Computed values

Task: estimate the r2SCAN+U result for F6LiMgV (No. 102) (element: Li).
Answer: mean binding energy of the Li 4.41 eV per atom, mean voltage for removing all the Li 4.41 V, swelling with the Li, against the emptied crystal -2.4 %, energy above rivals with all the Li removed 35 meV per atom and mean voltage of taking out all its Li 4.41 V

Q: What does r2SCAN+U give for CoGeLiO4 (No. 74) (element: Li)?
A: The mean binding energy of the Li is 5.37 eV per atom, the mean voltage for removing all the Li is 5.37 V, the swelling with the Li, against the emptied crystal is 2.5 %, the energy above rivals with all the Li removed is 210 meV per atom and the largest strain on taking out all its Li is 2.1 %.

Task: estimate the r2SCAN+U result for FeLiO8V2Zn (No. 8) (element: Li).
Answer: mean binding energy of the Li 4.82 eV per atom, mean voltage for removing all the Li 4.82 V, swelling with the Li, against the emptied crystal 4.1 %, energy above rivals with all the Li removed 90 meV per atom and mean voltage of taking out all its Li 4.82 V

Q: What does r2SCAN+U give for AsFe2LiO6 (No. 31) (element: Li)?
A: The mean binding energy of the Li is 4.80 eV per atom, the mean voltage for removing all the Li is 4.80 V, the swelling with the Li, against the emptied crystal is 5.4 %, the energy above rivals with all the Li removed is 87 meV per atom and the mean voltage of taking out all its Li is 4.80 V.

Q: What does r2SCAN+U give for F2Li2O4PV (No. 2) (element: Li)?
A: The mean binding energy of the Li is 4.11 eV per atom, the mean voltage for removing all the Li is 4.11 V, the swelling with the Li, against the emptied crystal is -1.0 %, the energy above rivals with all the Li removed is 51 meV per atom and the specific energy as a cathode for Li is 1114 Wh/kg.

Task: estimate the r2SCAN+U result for trirutile-type F6FeLiMg (No. 102) (element: Li).
Answer: mean binding energy of the Li 6.82 eV per atom, mean voltage for removing all the Li 6.82 V, swelling with the Li, against the emptied crystal -0.5 %, energy above rivals with all the Li removed 44 meV per atom and specific energy as a cathode for Li 909 Wh/kg

Task: estimate the r2SCAN+U result for LiCuVO4 (Imma) (element: Li).
Answer: mean binding energy of the Li 4.37 eV per atom, mean voltage for removing all the Li 4.37 V, energy above rivals with all the Li removed 76 meV per atom, mean voltage of taking out all its Li 4.37 V and energy above rivals once emptied of Li 76 meV per atom

Q: What does r2SCAN meta-GGA give for LiSc2Ga (Fm-3m) (element: Li)?
A: The mean binding energy of the Li is 0.49 eV per atom, the mean voltage for removing all the Li is 0.49 V, the swelling with the Li, against the emptied crystal is 9.1 %, the energy above rivals with all the Li removed is 211 meV per atom and the size of the swelling with its Li is 9.1 %.